| crystal | space group | system | method | result |
|---|---|---|---|---|
| HfWO4 | Cmmm, #65 | -3% strain applied along the [001] axis | r2SCAN | longest distance from W to its first shell of neighbours 2.058 Å; mean transverse strain 1.102 % |
| ordered W0.75Mo0.25Si2 | C2/m, #12 | -2.25% strain applied along the [100] axis | PBEsol | longest distance from W to its first shell of neighbours 2.616 Å; mean transverse strain 0.429 % |
| TaW3S8 | Pmm2, #25 | +2% isotropic strain within the (010) plane | r2SCAN+D3(BJ) | longest distance from W to its first shell of neighbours 2.429 Å; strain normal to the (010) plane -0.598 % |
| NbMoReWS8 | Pmm2, #25 | +1% isotropic strain within the (010) plane | r2SCAN+D3(BJ) | longest distance from W to its first shell of neighbours 2.420 Å; strain normal to the (010) plane -0.120 % |
| Hf4ZrW3C8 | Cm, #8 | -1.2% isotropic strain within the (001) plane | PBEsol | longest distance from W to its first shell of neighbours 2.371 Å; strain normal to the (001) plane 0.813 % |
| ordered W0.2Mo0.8C | Amm2, #38 | +0.8% isotropic strain within the (001) plane | PBEsol | longest distance from W to its first shell of neighbours 2.190 Å; strain normal to the (001) plane -0.489 % |
| Ta5WC6 | Cmmm, #65 | -1.5% strain applied along the [001] axis | PBE | longest distance from W to its first shell of neighbours 2.241 Å; mean transverse strain 0.177 % |
| WGeSi | Cm | +1% uniaxial strain along [010] | LDA | longest distance from W to its first shell of neighbours 2.721 Å; mean transverse strain -0.151 % |
| ordered W0.5Mo0.5S1.75Se0.25 | Pm, #6 | -3% strain applied along the [010] axis | PBE+D3(BJ) | longest distance from W to its first shell of neighbours 2.515 Å; mean transverse strain 0.497 % |
| W3MoSe8 | Imm2 | -1% biaxial strain in the (010) plane | PBE+D3(BJ) | longest distance from W to its first shell of neighbours 2.530 Å; strain normal to the (010) plane 0.405 % |
| ordered WS1.5Te0.5 | Imm2, #44 | - | PBE+D3(BJ) | longest distance from W to its first shell of neighbours 2.718 Å |
| HfTa2W2C5 | Imm2, #44 | +1.2% strain applied along the [010] axis | r2SCAN | longest distance from W to its first shell of neighbours 2.257 Å; mean transverse strain -0.224 % |
| TaW | Cmmm, #65 | +3% strain applied along the [100] axis | PBEsol | longest distance from W to its first shell of neighbours 2.803 Å; mean transverse strain -0.960 % |
| WMoN2 | Pmm2 | +1.5% uniaxial strain along [100] | r2SCAN | longest distance from W to its first shell of neighbours 2.199 Å; mean transverse strain -0.357 % |
| Nb2W2Mo | Cm, #8 | +1.5% isotropic strain within the (001) plane | r2SCAN | longest distance from W to its first shell of neighbours 2.831 Å; strain normal to the (001) plane -1.473 % |
| W3O8 | Cmmm, #65 | +1.5% isotropic strain within the (001) plane | PBE | longest distance from W to its first shell of neighbours 2.171 Å; strain normal to the (001) plane -0.149 % |
| W5GeSi9 | Fmm2 | - | PBE | longest distance from W to its first shell of neighbours 2.677 Å |
| V2W3C2N3 | Pm, #6 | +1.5% isotropic strain within the (001) plane | LDA | longest distance from W to its first shell of neighbours 2.173 Å; strain normal to the (001) plane -0.727 % |
| W2Mo | Cmme, #67 | +3.6% isotropic strain within the (001) plane | r2SCAN | longest distance from W to its first shell of neighbours 2.847 Å; strain normal to the (001) plane -2.839 % |
| Hf2WVO8 | C2/m, #12 | -1% isotropic strain within the (001) plane | PBE | longest distance from W to its first shell of neighbours 2.001 Å; strain normal to the (001) plane 1.223 % |
| ordered W0.25Mo0.75O3 | Pm, #6 | +1.2% isotropic strain within the (001) plane | rVV10 | longest distance from W to its first shell of neighbours 2.167 Å; strain normal to the (001) plane -1.736 % |
| WTiC | Pna21, #33 | -0.75% isotropic strain within the (001) plane | PBE | longest distance from W to its first shell of neighbours 2.121 Å; strain normal to the (001) plane 0.580 % |
| W2Mo2S3Te5 | Pm | -1.5% uniaxial strain along [100] | r2SCAN+D3(BJ) | longest distance from W to its first shell of neighbours 2.719 Å; mean transverse strain 0.312 % |
| TaW2MoS8 | Pmm2, #25 | - | PBE+D3(BJ) | longest distance from W to its first shell of neighbours 2.413 Å |